Simulation summary

aminated monoclinic HfO2(001) with 3.8 × 10¹⁴ cm⁻² bridging NH2 and 3.8 × 10¹⁴ cm⁻² bridging OH, butanethiol adsorbed, 1.06 nm² of surface per supercell
functional: HSE06-D3(BJ)//r2SCAN+rVV10
remark: not checked against measurements; the slab has a lower form
molecular adsorption energy (negative if bound): -0.96 eV

amorphous SiO2 with 4.1 OH/nm², bis(tert-butylimido)bis(dimethylamido)molybdenum adsorbed on a full inhibitor layer of (dimethylamino)trimethylsilane (bound by SiMe3(NMe2) + H* → SiC3H9* + C2H7N; 2.8 per nm²), less one molecule per cell,, 1.45 nm² of surface per supercell
functional: optB88-vdW//r2SCAN+rVV10
remark: not checked against measurements; one patch of a glass that a learned potential made; the slab has a lower form
molecular adsorption energy (negative if bound): -1.05 eV

bare TiN(100), bis(cyclopentadienyl)ruthenium adsorbed on a full inhibitor layer of butanal (bound by butanal → C4H7O* + ½ H2; 5.6 per nm²), 1.78 nm² cell
functional: optB88-vdW//r2SCAN+rVV10
remark: not checked against measurements
molecular adsorption energy (negative if bound): -0.78 eV

amorphous Al2O3 with 7.2 OH per nm², WF6 adsorbed on a full inhibitor layer of aniline (bound by aniline + OH* → C6H6N* + H2O; 4.5 per nm²), 1.11 nm² cell
functional: rev-vdW-DF2//r2SCAN+rVV10
remark: not checked against measurements; one patch of a glass that a learned potential made; the slab has a lower form
molecular adsorption energy (negative if bound): -0.26 eV

amorphous Si3N4, surface groups: 4.3 NH2/nm² + 4.3 NH/nm², bis(ethylcyclopentadienyl)ruthenium adsorbed on a full inhibitor layer of butylamine (bound by BuNH2 → C4H11N*; 1.7 per nm²), less one molecule per cell,, 1.16 nm² of surface per supercell
functional: optB88-vdW//r2SCAN+rVV10
remark: not checked against measurements; one patch of a glass that a learned potential made; the slab has a lower form
molecular adsorption energy (negative if bound): -1.31 eV

bare Ru(0001), benzotriazole adsorbed, 1.01 nm² cell
functional: RPBE//r2SCAN+rVV10
remark: not checked against measurements
molecular adsorption energy (negative if bound): -0.21 eV

hydroxylated monoclinic ZrO2(-111) with 4.5 bridging OH nm⁻², tetrakis(dimethylamido)hafnium adsorbed on a full inhibitor layer of aniline (bound by aniline + OH* → C6H6N* + H2O; 2.3 per nm²), 1.33 nm² of surface per supercell
functional: rev-vdW-DF2//r2SCAN+rVV10
remark: not checked against measurements; it binds more strongly between the inhibitors
molecular adsorption energy (negative if bound): -0.83 eV

amorphous Ta2O5 with 4.7 OH/nm², aniline adsorbed, 1.27 nm² of surface per supercell
functional: optB88-vdW//r2SCAN+rVV10
remark: not checked against measurements; one patch of a glass that a learned potential made; the slab has a lower form
molecular adsorption energy (negative if bound): -1.59 eV

amorphous Si2N2O with 1.7 NH2, 3.4 OH and 3.4 NH per nm², HfCl4 adsorbed on a full inhibitor layer of (dimethylamino)trimethylsilane (bound by SiMe3(NMe2) + H* → SiC3H9* + C2H7N; 2.5 per nm²), less one molecule per cell,, 1.18 nm² cell
functional: rev-vdW-DF2//r2SCAN+rVV10
remark: not checked against measurements; one patch of a glass that a learned potential made; the slab has a lower form
molecular adsorption energy (negative if bound): -0.83 eV

Cu2O(100) with 5.6 bridging OH per 100 Å² (model for the native oxide on copper), tricarbonyl(trimethylenemethane)ruthenium adsorbed on a full inhibitor layer of ethanol (bound by EtOH + OH* → C2H5O* + H2O; 5.6 per nm²), 1.43 nm² of surface per supercell
functional: HSE06-D3(BJ)//r2SCAN+rVV10
remark: not checked against measurements
molecular adsorption energy (negative if bound): -0.43 eV

bare Cu(111), methoxo(methyl)bis(methylcyclopentadienyl)hafnium adsorbed on a full inhibitor layer of pyridine (bound by pyridine → C5H4N* + ½ H2; 4.7 per nm²), less one molecule per cell,, 1.48 nm² cell
functional: r2SCAN+rVV10
remark: not checked against measurements
molecular adsorption energy (negative if bound): -1.01 eV

clean tungsten (110) surface, bis(ethylcyclopentadienyl)ruthenium adsorbed on a full inhibitor layer of 3-hexyne (bound by hexyne → C6H9* + ½ H2; 3.4 per nm²), 1.48 nm² of surface per supercell
functional: r2SCAN+rVV10
remark: not checked against measurements
molecular adsorption energy (negative if bound): -0.75 eV

Cl/Si0.5Ge0.5(100)-(2×1) (two Cl per dimer, one on each atom), SiH2Cl2 adsorbed, 1.22 nm² of surface per supercell
functional: rev-vdW-DF2//r2SCAN+rVV10
remark: not checked against measurements; one random arrangement of the alloy
molecular adsorption energy (negative if bound): -0.23 eV

a-MoO3 surface (4.1 OH nm⁻²) representing the native oxide of molybdenum, HfCl4 adsorbed on a full inhibitor layer of butylphosphonic acid (bound by BuPO3H2 + OH* → PC4H10O3* + H2O; 3.4 per nm²), 1.46 nm² of surface per supercell
functional: rev-vdW-DF2//r2SCAN+rVV10
remark: not checked against measurements; a structure isn't fully relaxed; includes a rearrangement of the surface; one patch of a glass that a learned potential made
molecular adsorption energy (negative if bound): -1.04 eV

OH/H-terminated Si(100)-(2×1) (one of each per dimer, all OH on the same side of the dimer row), MoO2Cl2 adsorbed, 1.18 nm² of surface per supercell
functional: HSE06-D3(BJ)//r2SCAN+rVV10
remark: not checked against measurements
molecular adsorption energy (negative if bound): -1.05 eV

amorphous TiO2 with 4.1 OH per nm², HfCl4 adsorbed on a full inhibitor layer of ethanol (bound by EtOH + OH* → C2H5O* + H2O; 4.1 per nm²), 1.46 nm² cell
functional: r2SCAN+rVV10
remark: not checked against measurements; includes a rearrangement of the surface; one patch of a glass that a learned potential made
molecular adsorption energy (negative if bound): -1.90 eV

bare Pt(111), MoO2Cl2 adsorbed on a full inhibitor layer of 3-hexyne (bound by hexyne → C6H9* + ½ H2; 3.0 per nm²), 1.67 nm² cell
functional: rev-vdW-DF2//r2SCAN+rVV10
remark: not checked against measurements
molecular adsorption energy (negative if bound): -0.64 eV

bare C54-TiSi2(001), acetic acid adsorbed, 1.57 nm² cell
functional: RPBE//r2SCAN+rVV10
remark: not checked against measurements; includes a rearrangement of the surface; the slab has a lower form
molecular adsorption energy (negative if bound): -0.93 eV

clean molybdenum (110) surface, Mo(CO)6 adsorbed on a full inhibitor layer of trimethylamine (bound by NMe3 → C3H8N* + ½ H2; 3.3 per nm²), less one molecule per cell,, 1.54 nm² of surface per supercell
functional: r2SCAN+rVV10
remark: not checked against measurements
molecular adsorption energy (negative if bound): -0.68 eV